The initial uptake of bis(tert-butylimido)bis(dimethylamido)molybdenum after the inhibitor pyridine (100 Pa; a layer with a one-molecule gap in each cell wherever it stays) on clean Mo(110) compared with amorphous SiO2 with an OH density of 4.1 nm⁻² (P_prec = 10 Pa) was studied in transition-state theory on rev-vdW-DF2//r2SCAN+rVV10 (no better than guessing on published processes) (remark: this method missed its lab check on sticking probabilities; first steps on ideal surfaces, not a film's selectivity; one patch of a glass that a learned potential made; the limits are for a further step that takes 1 s or no time; the slab has a lower form; this approach missed its lab check on selectivity; uptake on Mo(110) is rough; uptake on SiO2 may be too high), where its lower limit of log10 of the uptake rate on Mo(110) over that on SiO2 (150 °C) equals -29.5, its lower limit of log10 of the uptake rate on Mo(110) over that on SiO2 (250 °C) equals -25.9, its lower limit of log10 of the uptake rate on Mo(110) over that on SiO2 (350 °C) equals -24.0, its upper limit of log10 of the uptake rate on Mo(110) over that on SiO2 (150 °C) equals -25.5, its upper limit of log10 of the uptake rate on Mo(110) over that on SiO2 (250 °C) equals -22.6 and its upper limit of log10 of the uptake rate on Mo(110) over that on SiO2 (350 °C) equals -20.5.